DFT results

Si4O5N2/Si(001) interface with a nearby nitrogen vacancy (interface 1, depth 1.7 Å into a-Si4O5N2, 3 silicon neighbors) was studied in hybrid DFT (HSE06) (remark: one site in one model), where its net spin magnetic moment in charge state 0 equals 1 μ_B, its d(Si–Si), shortest across the vacancy in the 0 charge state equals 2.56 Å and its maximum Hirshfeld spin moment on a single atom (Si), charge state 0 equals 0.39 μ_B.

an isolated neutral F–Tc atom pair (most stable electronic state found, E = 0 for the dissociated atoms) was studied in scalar-relativistic CCSD(T) (remark: not checked against measurements), where its E_int at R = 0.7 Å equals 231.6 eV, its E_int at R = 0.8 Å equals 130.5 eV, its E_int at R = 0.9 Å equals 75.82 eV, its E_int at R = 1 Å equals 44.74 eV, its E_int at R = 1.1 Å equals 26.04 eV and its E_int at R = 1.2 Å equals 14.44 eV.

Within LAK on r²SCAN geometries, an In atom (bonded to 5 O; 3.03 Å from the defect) at an O vacancy (charge +2; the missing O was bonded to 3 Ga; nearest metals Ga at 2.0 Å, Ga at 2.1 Å, Ga at 2.5 Å, In at 3.0 Å and Ga at 3.3 Å) in amorphous In-Ga oxide (In:Ga = 1:5) (remark: such values missed their lab check, which had only other elements; a learned potential made the glass; the sign means little, as η is near 1) is found to have a nuclear quadrupole interaction constant C_Q(¹¹⁵In) of 189 MHz.

Within DFT (r2SCAN), near-interfacial V_O in an amorphous HfO2/InGa3Zn2O8 bilayer, both layers amorphous (at a depth of 5.0 Å in amorphous InGa3Zn2O8 from interface 1, with 2 Ga and 1 Zn nearest neighbors) (remark: one site in one model; one charge is only metastable; includes a wider rearrangement of the stack; a lower structure may be missing; the same calculation in HSE06 missed its lab check) is found to have a (+2/+1) charge transition level above the a-InGa3Zn2O8 VBM of 3.61 eV.